Simulation summary

[r²SCAN+rVV10] CdF2(110) (fluorite structure) covered by CuAu(101): equilibrium interface separation deq = 2.04 Å
[r²SCAN+rVV10] Al2O3(0001) (corundum structure) covered by Mg(0001): equilibrium interface separation deq = 1.96 Å
[r²SCAN+rVV10] LiNbO3(11−20) (lithium niobate structure) covered by Ir(001): equilibrium interface separation deq = 1.51 Å
[r²SCAN+rVV10] Ta(110) on YTaO4(010) (M′-fergusonite structure): equilibrium interface separation deq = 1.42 Å
[r²SCAN+rVV10] MgWO4(010) (wolframite structure) covered by CuZn(110): equilibrium interface separation deq = 2.38 Å
[r²SCAN+rVV10] Pt3Sn(111) on TiO2-ended SrTiO3(001) (cubic perovskite structure): equilibrium interface separation deq = 2.54 Å
[r²SCAN+rVV10] CaO(001) (rock salt structure) covered by Au(111): equilibrium interface separation deq = 2.79 Å
[r²SCAN+rVV10] BaWO4(101) (scheelite structure) covered by Cr(110): equilibrium interface separation deq = 1.44 Å
[r²SCAN+rVV10] Ir(111) on MgSiN2(010) (β-NaFeO2 structure): equilibrium interface separation deq = 1.79 Å
[r²SCAN+rVV10] Ni2Si(210) (Co2Si structure) covered by Ir(111): equilibrium interface separation deq = 1.90 Å
[r²SCAN+rVV10] ZrO2(−111) (baddeleyite structure) covered by Ir(001): equilibrium interface separation deq = 1.53 Å
[r²SCAN+rVV10] Li3PO4(110) (lithiophosphate structure) covered by Pd(111): equilibrium interface separation deq = 2.25 Å